Within r²SCAN with HSE06 band edges, Li substituting for Zn in sphalerite ZnSe (Δμ_i = 0 for all elements, relative to the elemental phases) (remark: not checked against measurements) is found to have a defect formation energy with E_F halfway between the VBM and CBM of -0.45 eV and a defect charge state q (E_F at midgap) of -1 e.
the dissociation of adsorbed MoO₂Cl₂ into adsorbed MoOCl₂ and O on Cl-precovered Mo(110) (8.0 Cl atoms per nm²) (cell cross-section 1.12 nm^2) was studied in optB88-vdW//rev-vdW-DF2 (remark: the same calculation in rev-vdW-DF2 missed its lab check on clean surfaces' barriers; the layer rearranges into a higher form than its reference, and a lower one may exist; the saddle has no imaginary mode on a rigid slab), where its activation energy (E_a) relative to the adsorbed reactant state equals 0.71 eV.
Within r²SCAN+rVV10, Pca2₁ ZrO₂ with 12.5% Ga on cation sites, compensated by vacancies on 3.12% of O sites (zero pressure, one Zr₂₈Ga₄O₆₂ SQS) (remark: the polar phase is strongly distorted) is found to have an ECN of Ga of 5.1, an average bond length of Ga of 1.956 angstrom, an ECN of Zr of 6.3, an average bond length of Zr of 2.129 angstrom, an ECN of O of 3.2 and an average bond length of O of 2.105 angstrom.
The reaction HF(g) → HF(surface, split or whole) on α-quartz SiO₂(0001) slab with 7.0 HF adsorbed per nm² of its initially bare, Si–O–Si-bridged face (1.44 nm^2 surface supercell) was studied in rev-vdW-DF2//r²SCAN+rVV10 (remark: not checked against measurements; a rebuilt layer, which a real surface needn't reach), where its mean reaction energy between zero coverage and this coverage equals -1.13 eV and its mean ΔE_rxn from 4.9 nm⁻² up to this coverage equals -0.63 eV.
Within r²SCAN, an O vacancy holding two H (charge +2) in amorphous InGaZnO_x (In/Ga/Zn molar ratio 4/2/3) (remark: not checked against measurements; a learned potential made the glass; without the cell's charged background, about 0.2 eV higher per unit of positive charge; with the core hole its sign may differ) is found to have a defect-induced change in the average initial-state 1s binding energy of the same non-hydroxyl oxygen atoms within 4 Å of the defect (mean across 6 sites) of 0.21 eV, a lowest of 6 per-site averages of the initial-state O 1s XPS binding energy shift for non-hydroxyl oxygen within 4 Å of the defect, with respect to the same atoms in its absence of 0.10 eV and an initial-state O 1s binding energy shift (averaged over non-hydroxyl O within 4 Å of the defect, relative to the same atoms in the defect-free structure, maximum of 6 sites) of 0.32 eV.
Within HSE, a Ge monovacancy in argutite (GeO₂) (charge -1, spin 1/2, about Cs symmetry, nucleus: O with 2 Ge at 1.76 to 1.77 Å, 2.24 Å from the atom with the most spin, mean of 2 alike) (remark: the state is in doubt) is found to have a smallest-magnitude principal value of the ¹⁷O hyperfine tensor of -38.4 MHz, a principal component of A(¹⁷O) with the second-largest magnitude of -38.5 MHz, a principal component of A(¹⁷O) with the largest absolute value of -62.3 MHz and a core-polarization contribution to the ¹⁷O isotropic hyperfine coupling constant of 5.66 MHz.
Within PBE0-D3(BJ), the gas-phase reaction CuCl(PH3) → CuCl + PH3 (remark: this method missed its lab check) is found to have a BDE_298 of 171.7 kJ/mol and a ΔrS(298 K, 1 bar) of 140 J/(mol K).
the gas-phase dissociative electron attachment e⁻ + Ge(dmamp) → Ge + dmamp⁻ (dmamp: 1-dimethylamino-2-methyl-2-propoxo) was studied in ωB97M-V//ωB97X-D3(BJ) (remark: not checked against measurements; an atom's spin-orbit lowering may be too small), where its thermochemical threshold at 0 K equals 2.30 eV.